Computed values

r2SCAN+SOC predicts that RuMnTe4 (P2/m) has a magnetic moment per atom of 0.51 μB/atom.
DFT (LDA) gives Hf3TiPd2 (P4mm) (-2.4% biaxial strain in the (001) plane) a mean density of states in a window of roughly ±0.2 eV centred on E_F of 0.708 states/eV per atom and an average of the two in-plane principal stresses (tension taken as positive) of -2.634 GPa.
vdW-DF3-opt2 gives YTaGe (P4/nmm) (on the lattice of YZrGe) a calculated VBM–CBM gap of 0.00 eV.
GFN1-xTB (tight binding) predicts that B5N2P2As (I-4m2) has a min. optical phonon freq. at Γ (imag. as negative) of 164.4 cm-1.
DFT (r2SCAN) predicts that SrHOI (P63mc) has a static relative permittivity of 6.8.
DFT-PBEsol predicts that scheelite-type yttrium orthovanadate (-3% biaxial strain in the (100) plane) has an energy difference ΔE with respect to the unstrained lattice of 14.52 meV atom⁻¹ and an average of the two in-plane principal stresses (tension taken as positive) of -6.661 GPa.
DFT-PBEsol predicts that Cd2SnS3 (P-3m1) (on the lattice of Pb2SnS3) (remark: doubtful: the gap is so narrow that the bands may be inverted) has a directional harmonic mean hole mass ⟨1/m_h*⟩⁻¹ of 0.559 m₀.
vdW-DF gives ZrPtSe3Te (P3m1) (remark: without LO-TO splitting) a top zone-centre optical mode of 233 cm-1.
MACE-MPA-0 (machine-learned potential) gives ZrTi2O (Cmmm) an E_form of -1.48 eV atom⁻¹.
hybrid DFT (HSE06) gives lanthanum orthoantimonate (I41/a) an E_form of -2.38 eV atom⁻¹.
hybrid DFT (HSE06) gives LaSc2Ga3 (P4/mmm) a mean density of states in a window of roughly ±0.2 eV centred on E_F of 0.365 states/eV per atom, a G_VRH of 41.93 GPa, an isotropic Young's modulus in the Voigt–Reuss–Hill (VRH) scheme of 105.2 GPa, a stiffness matrix element C11 of 97.03 GPa, a stiffness matrix element C12 of 60.73 GPa and a stiffness matrix element C13 of 53.87 GPa.
DFT-PBEsol gives Li3VS2Se2 (Cmm2) a one-third of the trace of the high-frequency dielectric tensor of 3.511 and a long-wavelength refractive index n_∞ averaged over polarisation directions of 1.874.